Nb5Te4 [I4/m]
functional: HSEsol
density of states within about 0.2 eV of the Fermi level: 0.442 states/eV per atom

MoSeTe [Imm2]
functional: HISS
calculated band gap: 1.28 eV

WMoS4, neutral S-on-W antisite in a sheet, 24-atom cell
functional: PBEsol
electron affinity: 5.24 eV

Ag4Hg2SiGeS2Te6 [Cm]
functional: PET-OMat-S (machine-learned potential)
shear modulus (Hill average): 11.25 GPa
Young's modulus (Hill average): 29.44 GPa
highest zone-centre vibration of the computed cell: 500.4 cm⁻¹
energy of mixing from Ag2HgGeSTe3 and Ag2HgSiSTe3 in the Cm structure: 0.107 meV/atom
Poisson's ratio (Hill average): 0.308
longitudinal speed of sound in a polycrystal: 2.609 km/s

tetragonal HfNi<sub>2</sub>Ge<sub>2</sub> [No. 139], (1 0 0) face, slab thickness = 7.6 Å
functional: r2SCAN
surface energy: 1.97 J/m²

Sc2RuCo [P4/mmm], (110) surface, 11.1 Å film
functional: HSE06
work function: 3.73 eV

hexagonal Al<sub>3</sub>LaGe<sub>2</sub> [No. 194], neutral Ge vacancy (V<sub>Ge</sub>), 48-atom cell, μ<sub>i</sub> = μ<sub>i</sub>(pure element)
functional: PBEsol
defect formation energy: 1.14 eV

tetragonal lithium orthoniobate [No. 139], (1 0 0) face, slab thickness = 6.1 Å
functional: r2SCAN
calculated band gap: 2.03 eV

cubic Fe<sub>3</sub>Ge [No. 225], (1 1 0) face, slab thickness = 4.0 Å
functional: PET-OMat-S (machine-learned potential)
surface energy: 1.67 J/m²

orthorhombic OsCsNO<sub>3</sub> [No. 62], (0 1 0) face, slab thickness = 10.9 Å
functional: HISS+SOC
calculated smallest direct gap: 4.782 eV

tetragonal AlPtCa [No. 129], (1 0 0) face, slab thickness = 10.5 Å
functional: HSE06
calculated band gap: 0.00 eV

tetragonal SnAg<sub>2</sub>Au [No. 123], neutral Au-on-Ag antisite (Au<sub>Ag</sub>), 32-atom cell, μ<sub>i</sub> = μ<sub>i</sub>(pure element)
functional: PBEsol
defect formation energy: 0.01 eV

monoclinic Sn<sub>3</sub>ZnPb<sub>4</sub>Se<sub>4</sub>Te<sub>4</sub> [No. 12]
functional: MACE-MPA-0 (machine-learned potential)
remark: doubtful: the cell and its end members may not have kept one structure
energy of mixing from PbSnSeTe and PbZnSeTe in the P2/m structure: 19.17 meV/atom

Ti4PdS8 [C2/m]
functional: r2SCAN
lattice constant a: 11.80 Å
lattice constant b: 6.875 Å
lattice constant c: 8.291 Å

monoclinic InRbSeS [No. 10]
functional: AK13
remark: doubtful
hole mass (harmonic mean over directions): 0.998 m_e

orthorhombic Rh<sub>2</sub>Sb [No. 62], neutral Sb-on-Rh antisite (Sb<sub>Rh</sub>) (site 2 of 2), 24-atom supercell, Rh-rich conditions
functional: HSE06
remark: doubtful: it includes the strain energy of another functional's geometry
defect formation energy: 4.29 eV

stannite-type SnHgCu<sub>2</sub>Te<sub>4</sub>, Be at the Cu position (Be<sub>Cu</sub>), 1/8 substitution
functional: r2SCAN-L
remark: doubtful: it includes the strain energy of another functional's geometry
substitution energy: 0.15 eV

tetragonal titanium monotelluride [No. 129], neutral Te vacancy (V<sub>Te</sub>), 32 atoms/cell
functional: rVV10
density of states within about 0.4 eV of the Fermi level: 0.837 states/eV per atom

monoclinic AlAg<sub>3</sub> [No. 15], (0 0 1) face, slab thickness = 9.4 Å
functional: LDA
remark: doubtful: it includes the strain energy of another functional's geometry
surface energy: 1.14 J/m²

orthorhombic Al<sub>2</sub>Sr<sub>3</sub>Ge<sub>2</sub> [No. 71], (0 1 0) face, slab thickness = 12.0 Å
functional: HISS
work function: 3.36 eV

Fe2TlS3 [Cmcm], neutral S vacancy (4-fold site), 24-atom cell
functional: WC
density of states within about 0.4 eV of the Fermi level: 0.878 states/eV per atom
spin polarisation near the Fermi level: 10.11 %
largest spin moment on one atom: 2.379 μB

L12 Co<sub>3</sub>Ta, Be at the Co position (Be<sub>Co</sub>), 1/24 substitution
functional: r2SCAN+rVV10
substitution energy: 0.06 eV

cubic rubidium fluorosilicate [No. 225], (1 1 0) face, slab thickness = 5.9 Å
functional: optB88-vdW
ionization potential: 8.06 eV

monoclinic SnPb<sub>3</sub>S<sub>4</sub> [No. 11], (0 1 0) face, slab thickness = 10.3 Å
functional: PET-MAD-S 1.6 (machine-learned potential)
surface energy: 0.41 J/m²